## orthorhombic Gd₆Pt₂Ga (Immm)
PBE+U results
volume: 27.1 Å3/atom